With B3PW91, we obtain for Hf₃O₈Zr in P4̄2m, no. 111 (remark: doubtful: it includes the strain energy of another functional's geometry) a ZrO₂–HfO₂ mixing energy (P4/nbm endmembers as reference) of 1.860 meV atom⁻¹.
With DFT-r2SCAN, we obtain for HZO in P4/nbm, no. 125 (remark: doubtful: the cell and its end members may not have kept one structure) a ZrO₂–HfO₂ mixing energy (P4/nbm endmembers as reference) of 2.635 meV atom⁻¹.
With TM, we obtain for HfO₈Zr₃ in P422, no. 89 (remark: doubtful: it includes the strain energy of another functional's geometry) a ZrO₂–HfO₂ mixing energy (P4/nbm endmembers as reference) of 1.956 meV atom⁻¹.